DFT results

Task: estimate the vdW-DF2 result for a neutral Sn vacancy (site 1 of 4) in a sheet of MgSn4ZnO6 (calculated in a cell of 36 atoms) (remark: doubtful).
Answer: conduction band minimum below the vacuum level 4.79 eV

Task: estimate the r2SCAN result for Ga8N (space group I4/mmm).
Answer: mean density of states in a window of roughly ±0.4 eV centred on EF 0.329 states/eV per atom

Q: What does PBE0 give for YGe2NbO8 (space group I-4m2)?
A: The calculated widest band gap in the vicinity of the Fermi level is 5.291 eV and the calculated E_gap (HOMO-LUMO) is 5.291 eV.

Q: What does PBEsol give for Ag12InSn2 (space group I4/m)?
A: The mean density of states in a window of roughly ±0.4 eV centred on EF is 0.264 states/eV per atom and the energy of mixing ΔE_mix (reference states: Ag4In and Ag4Sn, both in space group I4/m) is -2.181 meV atom⁻¹.

Q: What does r2SCAN give for neutral Hf on the P site in HfPd2P2 (space group P-3m1) (calculated in a cell of 30 atoms)?
A: The mean outward relaxation of the nearest neighbours around the defect is 0.164 angstrom and the maximum displacement of a host atom from its unrelaxed position is 0.487 angstrom.

Task: estimate the WC result for a neutral P-on-Ga antisite (site 1 of 2) in InGa2AlP4 (space group Amm2) (32-atom cell, from the pure elements) (remark: doubtful: it includes the strain energy of another functional's geometry).
Answer: energy of formation 2.40 eV

Task: estimate the r2SCAN result for a MgYNi2Si2(10-10) slab (space group P-3m1) (10.5 Å thick layer).
Answer: mean density of states in a window of roughly ±0.2 eV centred on EF 0.626 states/eV per atom

Q: What does r2SCAN give for the (100) surface of Ag2GeO3 (space group Cmc21) (9.7 Å film)?
A: The E_surf is 0.35 J/m².

Q: What does r2SCAN give for Pd substituting for Co in V3Co (space group Pm-3n) (1 in 8)?
A: The substitution energy E_sub is 0.14 eV.

Q: What does PBEsol give for the (110) surface of V4Mo5 (space group I4/mmm) (12.9 Å film)?
A: The E_surf is 2.97 J/m².

Q: What does r2SCAN give for magnesium hafnate (space group R-3)?
A: The mean atomic volume is 11.3 Å³/atom.

Q: What does r2SCAN+rVV10 give for MoFe4 (space group I4/m) (remark: doubtful: it includes the strain energy of another functional's geometry)?
A: The formation energy per atom is 0.07 eV per atom.